Calculated properties

| Compound | Space group | Case | Theory | Remark | Result |
|---|---|---|---|---|---|
| silicon (001) (clean, 2x1 reconstruction) | - | band of the bend of SiH bonded to three Si (2 modes per cell) at the reacting site after the step Si2H6(g) → Si2H5* + H* (at the two atoms of one dimer (bare Si and bare Si)), 2.4 nm² cell | r²SCAN+rVV10 | the product may have lower forms | intensity-weighted ⟨ν̃_harm⟩ 619 cm-1; vibrational wavenumber in the harmonic approximation with hydrogen exchanged for deuterium 464 cm-1 |
| rutile TiO2 | - | (100) film strained 25% of the way to the lattice of IrO2, space group P42nm, the ideal rutile cell's axes | PBEsol | not checked against measurements; functionals disagree on whether it's polar; undoped rutile TiO2 comes out much too soft | site-averaged Ti polar displacement δ_a 0.000 Å; avg. Ti polar shift ∥ b 0.000 Å; c component of the average Ti polar displacement 0.091 Å |
| CH2 adsorbed on Mo(321) | - | - | rev-vdW-DF2 | - | q_ads (Bader) -0.80 e; Δφ on adsorption at 1.11 nm² per adsorbate -0.09 eV; wavenumber of the stiffest harmonic adsorbate mode 2937 cm-1 |
| GaN(10-10), with one NH2 on each top Ga and one H on each top N | - | reaction N-GaMe2* + NH2 → N-GaMe(CH2)* + NH3 (hydrogen abstraction by a radical; following N-H* + GaMe3 → N-GaMe2* + CH4; the grafted Ga is bonded to one N and one NH2 of the surface), 0.99 nm² cell | transition-state theory on r²SCAN+rVV10 | not checked against measurements | log10 of the number of barrier crossings per second per free site from the gas at 1 Torr and 100 °C 3.7; log10 of the number of barrier crossings per second per free site from the gas at 1 Torr and 200 °C 3.5; log10 of the number of barrier crossings per second per free site from the gas at 1 Torr and 300 °C 3.4; log10 of the number of barrier crossings per second per free site from the gas at 1 Torr and 400 °C 3.3; lg(k/s⁻¹) for passage over the barrier from the adsorbed state at 100 °C 9.3; lg(k/s⁻¹) for passage over the barrier from the adsorbed state at 200 °C 9.6 |
| LuPdAl | P-62m | (0001) top surface, current along [11-20], single crystal with fully diffuse surfaces | PBEsol + a Boltzmann size-effect model | not checked against measurements; its bulk resistivity comes from a calculation that missed its lab check; the lattice has imaginary phonons at 295 K in one or more functionals | 295 K resistivity of a 5 nm-thick film 50.5 μΩ-cm; 295 K resistivity of a 10 nm-thick film 45.1 μΩ-cm; 295 K resistivity of a 20 nm-thick film 41.9 μΩ-cm |
| dissociation of adsorbed SiCl2F into SiCl2* and F* on Si-terminated TaSi2(10-12) | - | - | harmonic transition-state theory on rev-vdW-DF2 | this method missed its lab check on barriers; the saddle has no imaginary mode on a rigid slab; a lower minimum than the products' lies just after the saddle | log10 of the reverse reaction rate per site in s⁻¹ at unit coverages and 300 °C 12.3 |
| the aqueous cleavage of the Si-Si bond of Si(OH)3-SiH3 (a cluster model of silicon) by NH3 | - | 3 further explicit waters, etchant at 1 mol/L, associative path | ωB97M-V/SMD//B3LYP-D4 | this method missed its lab check; the change with temperature is unreliable | largest free energy barrier at 80 °C measured from the reactants or any preceding minimum 105.9 kJ mol⁻¹; log10 k (Eyring, per bond, k in s⁻¹, 80 °C, 1 M etchant) -2.8 |
| amorphous In-Ga oxide (In:Ga = 1:5) | - | O atom (bonded to 3 Ga; 3.68 Å from the defect) at interstitial H (charge -1; as a hydroxyl; nearest metals Ga at 2.5 Å, Ga at 2.5 Å, Ga at 2.7 Å, Ga at 3.0 Å and Ga at 3.1 Å) | LAK on r²SCAN geometries | such values missed their lab check; a learned potential made the glass; metals trap two of the electrons, and in HSE06 such forms are almost never as stable as charge +1; includes a lasting rearrangement of the glass | ¹⁷O quadrupolar coupling constant C_Q 4.06 MHz |
| tetragonal HfO2 (P42/nmc) with cation sites 6.25% occupied by Al and O sites 1.56% vacant for compensation and 3.12% vacant uncompensated | - | stress-free, one quasi-random Hf30Al2O61 cell | PBEsol | not checked against measurements; the tetragonal cell is distorted, and is tetragonal only on average | tr(ε_∞)/3 5.39 |
| amorphous phase of In-Ga-Zn-O with 4:1:1 cation stoichiometry | - | O atom (of a hydroxyl; neighbours In at 2.12 Å (which has 6 O), In at 2.20 Å (6 O), In at 2.38 Å (6 O); H at 0.984 Å; 0.98 Å from the defect) at interstitial H (charge +1; as a hydroxyl; nearest metals In at 2.7 Å, In at 2.7 Å, In at 2.8 Å, In at 3.0 Å and In at 3.1 Å) | r²SCAN with half a core hole | such values missed their lab check; a learned potential made the glass; the structure isn't a minimum in HSE06; includes a lasting rearrangement of the glass | change in oxygen K-edge X-ray absorption onset energy from that of the same atom without the defect 2.01 eV; change in oxygen K-edge X-ray absorption centroid energy from that of the same atom without the defect 1.69 eV |
| bare alpha-Al2O3 (0001) | - | F atom (in C2F3O2; bonded to C, and to Al of the surface) of reacted CF3COOH (split into C2F3O2 (on Al) and H (on O)), coverage 0.73 per nm² | HSE06 ΔSCF on r²SCAN+rVV10 geometries | its lab check passed, but had no case like this; other products may be lower | F 1s XPS binding energy referred to the vacuum level of the surface before adsorption and calibrated to a single measured peak 693.67 eV |
| HfO2, polar orthorhombic Pca21 structure, O sublattice 1.56% vacant with no charge compensation | - | stress-free, Hf32O63 cell, single domain, axis 1 the long one and 3 along the polarization as counted from fluorite | PBEsol | not checked against measurements | C44 91 GPa; C55 93 GPa; C66 134 GPa |